Formula & Theory & Remark & Activation energy from the adsorbed reactant [eV] \\
\hline
reaction Ru(C2H4)Cp(CO)2* → RuCp(CO)2* + C2H4* on Ru(0001) & optB88-vdW//rev-vdW-DF2 & the same calculation in rev-vdW-DF2 missed its lab check; the barrier may be far too high, as the path may not begin at the reactant's lowest pose & 1.26 \\